{"formula": "Cs3H2F", "sg": "P-3m1", "xc": "DFT-LDA", "remark": "doubtful: it includes the strain energy of another functional's geometry", "energy per atom referenced to the Cmcm structure [meV atom⁻¹]": -0.80}
{"formula": "YGe", "sg": "F-43m", "xc": "SCAN", "remark": "doubtful: it includes the strain energy of another functional's geometry", "energy per atom referenced to the Cmcm structure [meV atom⁻¹]": 1096}
{"formula": "IrSn", "sg": "Pm-3m", "xc": "PET-OMAD-S (machine-learned potential)", "energy per atom referenced to the Cmcm structure [meV atom⁻¹]": 285.9}
{"formula": "Hf2FeSi", "sg": "I-4m2", "xc": "r2SCAN meta-GGA", "remark": "doubtful: the cells may be in different spin or electronic states, so their differences needn't come from the stated change", "energy per atom referenced to the Cmcm structure [meV atom⁻¹]": 71.53}
{"formula": "PuPt", "sg": "R-3m", "xc": "DFT-LDA", "remark": "not the ground state; doubtful: it includes the strain energy of another functional's geometry", "energy per atom referenced to the Cmcm structure [meV atom⁻¹]": 233.0}
{"formula": "CaZn", "sg": "P4/mmm", "xc": "r2SCAN meta-GGA", "remark": "doubtful", "energy per atom referenced to the Cmcm structure [meV atom⁻¹]": 23.06}
{"formula": "La3Cu", "sg": "Imm2", "xc": "DFT-LDA", "remark": "doubtful: it includes the strain energy of another functional's geometry", "energy per atom referenced to the Cmcm structure [meV atom⁻¹]": 45.17}
{"formula": "CuO2", "sg": "R-3m", "xc": "r²SCAN+rVV10", "remark": "doubtful: it includes the strain energy of another functional's geometry", "energy per atom referenced to the Cmcm structure [meV atom⁻¹]": -5.21}
{"formula": "ScSi2", "sg": "P6/mmm", "xc": "PET-OMat-S (machine-learned potential)", "energy per atom referenced to the Cmcm structure [meV atom⁻¹]": 152.0}
{"formula": "YC", "sg": "F-43m", "xc": "SevenNet-l3i5 (machine-learned potential)", "energy per atom referenced to the Cmcm structure [meV atom⁻¹]": 501.6}
{"formula": "BaCuZn2", "sg": "R3m", "xc": "DFT-LDA", "remark": "doubtful: it includes the strain energy of another functional's geometry", "energy per atom referenced to the Cmcm structure [meV atom⁻¹]": 10.98}
{"formula": "V3C", "sg": "Pnma", "xc": "AM05", "remark": "doubtful: it includes the strain energy of another functional's geometry", "energy per atom referenced to the Cmcm structure [meV atom⁻¹]": 12.56}